Simulation summary

Task: estimate the HLE16 result for a neutral Zr-on-S antisite defect (site 1 of 2) in ZrS2I2 [C2/m, no. 12] (30-site supercell).
Answer: net spin moment of the cell 4.023 μB and largest spin moment on one atom 1.302 μB

Q: What does HSE give for the (010) surface of Pb2FeBiO6 [C2/m] (5.7 Å film) (remark: not the ground state; doubtful: it includes the strain energy of another functional's geometry)?
A: The surface energy is 0.28 J/m2.

Q: What does r²SCAN give for TaTi3P4 [C2, no. 5]?
A: The density of states within about 0.4 eV of the Fermi level is 0.782 states/eV per atom and the energy of mixing from TiP and TaP in the I41md structure is 27.86 meV/atom.

Task: estimate the PBEsol+D3(BJ) result for Ge at the Al position in SrAl2Se4 [Cccm, no. 66] (1-in-16 replacement).
Answer: net spin moment of the cell 0.998 μB and largest spin moment on one atom 0.187 μB

Task: estimate the MACE-MPA-0 (machine-learned potential) result for CaY2Pd [P4/mmm, no. 123].
Answer: lowest optical phonon at the zone centre (negative if imaginary) 61.18 cm⁻¹

Task: estimate the rev-vdW-DF2 result for CBiO3 [R-3m, no. 166].
Answer: calculated band gap 1.82 eV

Task: estimate the vdW-DF result for the (100) surface of In2Al3P2As3 [C2, no. 5] (4.5 Å thick film).
Answer: ionization energy 4.63 eV

Task: estimate the AM05 result for a neutral Si-on-Te antisite defect (next to 2 Cu and 2 Si) in Cu2SiTe3 [Cm, no. 8] (30-atom cell, chemical potentials of the pure elements) (remark: doubtful: it includes the strain energy of another functional's geometry).
Answer: formation energy 0.85 eV

Q: What does r²SCAN give for Al substituting for Sn (site 1 of 3) in Sn3Si5 [Pm] (1 in 12) (remark: doubtful: it includes the strain energy of another functional's geometry)?
A: The substitution energy is 0.15 eV.

Task: estimate the MACE-MPA-0 (machine-learned potential) result for a neutral Y monovacancy (site 3 of 3) in Y5HfN6 [C2/m, no. 12] (36-atom cell, chemical potentials of the pure elements).
Answer: formation energy 5.01 eV

Q: What does PET-OMat-S (machine-learned potential) give for HfNi5 [F-43m]?
A: The shear modulus (Hill average) is 90.35 GPa, the Young's modulus (Hill average) is 234.4 GPa, the elastic constant C11 is 297.1 GPa, the elastic constant C12 is 140.4 GPa, the elastic constant C44 is 99.38 GPa and the Poisson's ratio (Hill average) is 0.297.

Q: What does r²SCAN give for the (11-20) surface of Ta2CN [P3m1, no. 156] (9.7 Å thick film)?
A: The mean distance to the nearest neighbour is 2.026 Å, the distance between the film's outermost nuclei is 8.258 Å and the shortest distance between two atoms is 1.981 Å.

Task: estimate the GGA-PBEsol result for Hf4AlGaN2 [P2/m, no. 10].
Answer: calculated band gap 0.00 eV

Q: What does DSH give for Si at the Sn position in cubic BaSnO3 (1-in-8 replacement)?
A: The calculated widest gap near the Fermi level is 3.484 eV and the calculated gap between filled and empty levels is 3.484 eV.
When undoped BaSnO3 (perovskite, Pm-3m) is measured, the band gap is 3.1 eV.

Task: estimate the r²SCAN result for KRbSe2O8F2 [P1, no. 1] (remark: doubtful).
Answer: mean electron effective mass 2.68 m_e

Task: estimate the GGA-PBEsol result for Hf5TaRu6 [Immm].
Answer: density of states within about 0.4 eV of the Fermi level 0.470 states/eV per atom

Task: estimate the GGA-PBEsol result for the (11-20) surface of HfZrTi2N4 [R-3m, no. 166] (4.7 Å thick film).
Answer: density of states within about 0.2 eV of the Fermi level 0.561 states/eV per atom

Task: estimate the GGA-PBEsol result for Ru2Co2NiSi10 [C2/m, no. 12].
Answer: elastic Debye temperature 482.7 K

Task: estimate the GAM result for In4BiSb3 [P-43m, no. 215].
Answer: calculated band gap 0.00 eV

Q: What does mBEEF give for the (111) surface of L12 NbRh3 (8.9 Å thick film)?
A: The density of states within about 0.2 eV of the Fermi level is 0.930 states/eV per atom.

Q: What does vdW-DF give for the (110) surface of La2YNi [P4mm, no. 99] (7.4 Å thick film)?
A: The density of states within about 0.2 eV of the Fermi level is 1.317 states/eV per atom.

Q: What does GGA-PBEsol give for the (100) surface of Sc4SiSe3 [I4/mmm, no. 139] (13.5 Å thick film)?
A: The density of states within about 0.2 eV of the Fermi level is 0.440 states/eV per atom.

Q: What does HSE12 give for a (100) thin film of CaAl2Te4 (around 12 Å in thickness, indices relative to the ordered structure's axes)?
A: The calculated band gap is 2.60 eV.

Task: estimate the rev-vdW-DF2 result for Sb2Ga2STe4Se [Cm, no. 8].
Answer: formation energy -0.21 eV/atom

Task: estimate the GGA-PBEsol result for Cs2AgF5 [P4/mmm, no. 123].
Answer: shear modulus (Hill average) 7.95 GPa, Young's modulus (Hill average) 20.87 GPa, elastic constant C11 30.57 GPa, elastic constant C12 5.29 GPa, elastic constant C13 15.75 GPa and elastic constant C33 40.01 GPa

Task: estimate the PBEsol+U result for Ru at the Cu position in cuprite (Cu2O) (1-in-16 replacement).
Answer: net spin moment of the cell 2.97 μB and largest spin moment on one atom 1.808 μB

Q: What does HSE give for the (100) surface of GdPdSb2 [P4/nmm] (8.8 Å film)?
A: The calculated band gap is 0.00 eV.

Task: estimate the HISS result for the (110) surface of Cu2SiS3 [Cmc21] (5.4 Å film).
Answer: electron affinity 4.02 eV

Task: estimate the r²SCAN result for a neutral Cu monovacancy in LiCu3TiTe4 [P-43m, no. 215] (36-atom cell, chemical potentials of the pure elements) (remark: doubtful).
Answer: formation energy 0.77 eV

Q: What does optB88-vdW give for Au at the Ni position in NbNi2Al [P4/mmm, no. 123] (25% Au substitution)?
A: The density of states within about 0.4 eV of the Fermi level is 0.735 states/eV per atom.

Task: estimate the GGA-PBEsol result for Bi at the Zr position (site 2 of 2) in CaSc2Zr3N6 [P-1, no. 2] (1-in-9 replacement).
Answer: density of states within about 0.4 eV of the Fermi level 0.189 states/eV per atom

Task: estimate the HSE result for the (100) surface of Li2EuGeS4 [I-42m] (16.2 Å film) (remark: doubtful: it includes the strain energy of another functional's geometry).
Answer: surface energy 0.41 J/m2